Simulation summary

diamond cubic Si, complex of manganese in an interstitial position and gold on a lattice site, charge +1, spin 3/2, about C3v symmetry, nucleus: Si with 4 Si at 2.33 to 2.36 Å, 6.01 Å from the atom with the most spin, mean of 3 alike by HSE (remark: may be spin-contaminated; sensitive to the k-mesh) => net spin within the atom's Voronoi cell -0.021 electrons, s-orbital spin population in the atom's PAW sphere -0.001 electrons, integrated p spin density inside the atomic PAW sphere -0.010 electrons
elementary step CF3C(O)CCO* + * → CC(CF3)O* + CO* on Rh(100) by harmonic transition-state theory on rev-vdW-DF2 (remark: this method missed its lab check on barriers) => 200 °C forward rate constant, log10(k/s⁻¹) 7.8, 300 °C forward rate constant, log10(k/s⁻¹) 8.7, 400 °C forward rate constant, log10(k/s⁻¹) 9.4, log10(k_rev/s⁻¹) at 300 °C, per site at unit coverages 1.3
alpha-Al2O3 in R-3c, complex of gallium replacing aluminum and fluorine replacing oxygen, charge 0, spin 1/2, about C1 symmetry, nucleus: Al with 6 O at 1.82 to 1.99 Å, 3.62 Å from the atom with the most spin by HSE (remark: this charge is never the stable one; the isotropic part lacks core polarization) => ²⁷Al Fermi contact coupling A_iso 12.3 MHz, axial part b of the aluminum-27 hyperfine interaction (A∥ = A_iso + 2b) 0.77 MHz
tetragonal (P42/nmc) Hf0.5Zr0.5O2 with Ca on 6.25% of the cation sites and Ta on 12.5% of the cation sites, stress-free, one quasi-random Hf13Zr13Ta4Ca2O64 cell by HSE (remark: not checked against measurements; the tetragonal cell is distorted, and is tetragonal only on average) => smallest pseudocubic lattice constant 5.077 Å, second-longest pseudocubic lattice parameter 5.098 Å, longest pseudocubic lattice constant 5.303 Å